- O vacancy decorated with 2 F near the interface of amorphous SiO₂ on amorphous InGaZnO₄ (model no. 2), in the amorphous InGaZnO₄, 0.5 Å away from interface 2: HISS (remark: one site in one model; the defect moves or rebonds away from this site; a lower structure may be missing; not checked against measurements) reaction energy of passivation with F₂ as the atomic reservoir, EF at midgap of amorphous InGaZnO₄ (negative if exothermic) -5.24 eV, passivation reaction energy ΔE (reactants 2 HF, product H₂, negative if exothermic), EF at amorphous InGaZnO₄ midgap 0.84 eV
- C dangling bond with three Si neighbors and an added F atom near the polar 4H-SiC/SiO₂ interface, C-face (000-1) 4H-SiC under study at interface 2 with SiO₂, defect depth 0.9 Å in the 4H-SiC: hybrid DFT (HSE06) (remark: one site in one model; the site was built around H, so may be tight; a lower structure may be missing; not checked against measurements) ΔEr for passivation at EF = (Ec + Ev)/2 of 4H-SiC (atoms exchanged with F₂ molecules, negative = exothermic) -2.80 eV, passivation reaction energy (negative if exothermic) from HF, releasing 1/2 H2 (Fermi level at mid-gap of 4H-SiC) 0.10 eV
- aluminum on the gallium site with added fluorine near the interface of a-Al₂O₃ on a-InGaZnO₄, in the amorphous InGaZnO₄, 2.2 Å away from interface 1: hybrid DFT (HSE06) (remark: one site in one model; includes a wider rearrangement of the stack; an unsure charge correction; not checked against measurements) reaction energy of passivation with F₂ as the atomic reservoir, EF at midgap of amorphous InGaZnO₄ (negative if exothermic) -1.55 eV, reaction energy of passivation by HF with release of 1/2 H₂, Fermi level at midgap of amorphous InGaZnO₄ (negative = exothermic) 1.35 eV
- Si dangling bond (backed by two Si and one O) with added F near the interface of SiO2 on Si(001) (model 3), 0.8 Å deep in Si, measured from interface 2: DFT (r2SCAN) (remark: one site in one model; the site was built around H, so may be tight; a lower structure may be missing; not checked against measurements) reaction energy ΔE for passivation with a reservoir of F₂ molecules (Fermi level in the middle of the silicon band gap, negative when exothermic) -4.99 eV, reaction energy for passivation by HF with release of 1/2 H₂ (EF at Si mid-gap, negative = exothermic) -2.17 eV
- V_O–2F complex near the interface of a-HfO₂ on a-InGaZn₄O₇, in the amorphous HfO₂, 0.2 Å away from interface 1: DFT (r2SCAN) (remark: one site in one model; the defect moves or rebonds away from this site; a lower structure may be missing; not checked against measurements) reaction energy of passivation with F₂ as the atomic reservoir, EF at midgap of amorphous InGaZn₄O₇ (negative if exothermic) -4.30 eV, passivation reaction energy ΔE (reactants 2 HF, product H₂, negative if exothermic), EF at amorphous InGaZn₄O₇ midgap 1.33 eV
- V_O–2F complex near the interface of a-Al₂O₃ on a-SiO₂, in the amorphous Al₂O₃, 0.6 Å away from interface 1: HISS (remark: one site in one model; a lower structure may be missing; not checked against measurements) reaction energy of passivation with F₂ as the atomic reservoir, EF at midgap of amorphous Al₂O₃ (negative if exothermic) -9.15 eV, passivation reaction energy ΔE (reactants 2 HF, product H₂, negative if exothermic), EF at amorphous Al₂O₃ midgap -3.07 eV
- V_O–2F complex near the interface of a-HfO₂ on a-InGa₃Zn₂O₈, in the amorphous HfO₂, 5.8 Å away from interface 1: HISS (remark: one site in one model; a lower structure may be missing; not checked against measurements) reaction energy of passivation with F₂ as the atomic reservoir, EF at midgap of amorphous InGa₃Zn₂O₈ (negative if exothermic) -4.98 eV, passivation reaction energy ΔE (reactants 2 HF, product H₂, negative if exothermic), EF at amorphous InGa₃Zn₂O₈ midgap 1.11 eV
- a Si dangling bond (backed by two Si and one O) with added F near the interface of HfO2/SiO2 on Si(001), 0.5 Å into the Si from interface 4, the lower (001) face of Si against SiO2: DFT (r2SCAN) (remark: one site in one model; the site was built around H, so may be tight; a lower structure may be missing; not checked against measurements) reaction energy ΔE for passivation with a reservoir of F₂ molecules (Fermi level in the middle of the silicon band gap, negative when exothermic) -5.50 eV, reaction energy for passivation by HF with release of 1/2 H₂ (EF at Si mid-gap, negative = exothermic) -2.68 eV